Computed values

Within revPBE+D3(BJ), ZnLu2O4 (I4/mmm) is found to have an effective mass of electrons of 0.35 mₑ.
LiZnP (F-43m) was studied in revPBE (remark: doubtful), where its effective mass of electrons equals 0.13 mₑ.
CaLi₂O₆Si₂ (#148) was studied in DFT (PBE), where its effective mass of electrons equals 0.52 mₑ.
Within DFT (PBEsol), InN₄Sc₂Y (#166) (+2% biaxial (101̄0) strain at constant perpendicular cell length) (remark: doubtful) is found to have an effective mass of electrons of 0.38 mₑ.
Within revPBE, BaSrTi2O6 (P4/mmm) (+2.4% biaxial strain in the (100) plane) is found to have an effective mass of electrons of 0.65 mₑ.
GeSi3O8 (C2/m) (-1% biaxial strain in the (010) plane) was studied in r2SCAN meta-GGA, where its effective mass of electrons equals 0.48 mₑ.
SSeTe₂Zn₄ (#38) was studied in DFT (PBEsol), where its effective mass of electrons equals 0.11 mₑ.
Within DFT (PBEsol), C₆Si₅Zr (#156) is found to have an effective mass of electrons of 0.77 mₑ.
Within DFT (PBE), C₂CdHgS₆ (#148) (remark: doubtful: the gap is so narrow that the bands may be inverted) is found to have an effective mass of electrons of 0.39 mₑ.
Within r2SCAN meta-GGA, PbZnSSe (P3m1) is found to have an effective mass of electrons of 0.72 mₑ.
GeO₆Si₂ (#5) (+2.25% biaxial (001) strain at constant perpendicular cell length) was studied in DFT (PBE), where its effective mass of electrons equals 0.54 mₑ.
ordered Cd₀.₈Hg₀.₂Se (#8) was studied in vdW-DF-C09, where its effective mass of electrons equals 0.03 mₑ.